r²SCAN+rVV10 predicts that chalcopyrite AgAlTe2(110) on a rhombohedral Ca2PI(10-14) substrate, coincidence cell 3 has a work of separation of 0.638 J/m², a shortest distance across of 2.33 Å and an interface dipole of 1.55 eV.